Calculated properties

When the point defect V_Ta⁰ in a sheet of TaOI₂ (32-site supercell) is calculated with HISS (remark: doubtful), the theoretical widest gap near the Fermi level is 0.626 eV and the theoretical gap between filled and empty levels is 0.626 eV. We ran r2SCAN on the point defect Sb_Ga⁰ (site 6 of 6) in triclinic Ga₃AlN₂Sb₂ (P1) (32-site supercell) and found that its density of states within about 0.4 eV of the Fermi level is 0.198 states/eV per atom.